Q: What does PBEsol give for a Pb1 S1 Se1 Sn1(112̄0) slab [#160] (6.4 Å slab)?
A: The CBM depth below vacuum is 3.98 eV.

Q: What does LDA give for an Au1 Ge1 Lu1(112̄0) slab [#186] (6.5 Å slab)?
A: The average nearest-neighbor distance is 2.714 angstrom, the extent of the slab's atomic coordinates along the surface normal is 4.887 angstrom and the separation of the closest pair of atoms is 2.572 angstrom.